Computed values

We ran HSE06 on Li₂Lu₂Pd₂SnSi [R3m, rhombohedral] and found that its computed minimum vertical band gap is 1.089 eV and its harmonic average of the effective mass of holes over crystal directions is 0.192 m_0.
When NbPt [Pm-3m] is calculated with rSCAN, the electronic density of states near the Fermi level (within about 0.2 eV) is 1.461 states/eV per atom and the ⟨vF⟩ is 4.521 10⁵ m/s.
When V3SnGe5 [C2] is calculated with MACE-MPA-0 (machine-learned potential), the mean atomic volume is 15.4 Å³ per atom.
When TiRu5Al4 [P4/mmm] (at 2.5 GPa) is calculated with PBEsol, the mean atomic volume is 13.2 Å³ per atom.
We ran mBEEF on BaCu₂SnGe [I4mm, tetragonal] ((001)-plane biaxial strain: +1.2%) and found that its electronic density of states near the Fermi level (within about 0.2 eV) is 0.394 states/eV per atom.
We ran HSE06 on scheelite-type BaWO₄ ((100)-plane biaxial strain: -1%) and found that its cell length c is 12.59 Å, its density is 6.342 g/cm^3, its mean NN distance is 1.940 Å, its shortest O nearest-neighbour distance is 1.782 Å, its longest center-to-vertex distance in the O coordination polyhedron is 1.784 Å and its lattice strain perpendicular to the (100) planes is 1.048 %. Experimentally, unstrained BaWO4 (scheelite, I41/a) has a = 5.612, c = 12.706 Å. Experimentally, unstrained BaWO4 (tetragonal, I41/a) has a density of 6.4 g/cm³.
We ran r2SCAN on CaTi₂O₅ [P1̄, triclinic] and found that its density is 3.617 g/cm^3, its mean NN distance is 1.898 Å, its lattice parameter along the a axis is 5.459 Å, its b lattice parameter is 5.796 Å, its cell length c is 7.165 Å and its average distance from the Ti site to its first coordination shell is 1.908 Å.
When LiBi₃O₈ [C2/m, monoclinic] is calculated with HSE06 (remark: doubtful: it includes the strain energy of another functional's geometry), the formation energy is -0.68 eV/atom.
We ran PBEsol on AgRu [P4/mmm] and found that its electronic density of states near the Fermi level (within about 0.2 eV) is 1.363 states/eV per atom, its ⟨vF⟩ is 3.740 10⁵ m/s and its spin polarization P close to the Fermi level is 4.01 %.
We ran r2SCAN on MgZnSe2 [P-6m2] (+3% uniaxial strain along [0001]) and found that its computed minimum vertical band gap is 0.546 eV.
When BaRhSO₆ [P312, trigonal] (applied [0001]–[112̄0] shear of +0.75%) is calculated with AM05, the electronic density of states near the Fermi level (within about 0.2 eV) is 0.666 states/eV per atom and the highest spin moment of any atom is 0.002 μB.
When SnSeTe [P1, triclinic] is calculated with r2SCAN+rVV10, the computed bandgap is 0.26 eV.
When wakefieldite (YVO₄) ((100)-plane biaxial strain: +2%) is calculated with SCAN, the harmonic average of the effective mass of holes over crystal directions is 4.293 m_0.
When NbMoAl₆ [P4/mmm, tetragonal] (-1.5% uniaxial strain parallel to [001]) is calculated with HSE06, the electronic density of states near the Fermi level (within about 0.2 eV) is 0.313 states/eV per atom, the E(ε) − E(0) is 3.119 meV atom⁻¹ and the σ (uniaxial, tension positive) is -4.340 GPa.
We ran Stillinger-Weber (force field) on Cd₅Hg₃Se₆Te₂ [R3m, rhombohedral] and found that its arithmetic mean of the Voigt and Reuss shear moduli is 22.46 GPa, its E_VRH is 58.45 GPa, its elastic tensor component C11 is 80.34 GPa, its elastic tensor component C12 is 33.77 GPa, its elastic tensor component C13 is 31.68 GPa and its elastic tensor component C33 is 85.87 GPa.
When TiCuAgF₈ [P3m1, trigonal] (under an applied pressure of 16 GPa) is calculated with BEEF-vdW (remark: doubtful), the net magnetic moment μ is 0.01 Bohr magnetons per atom.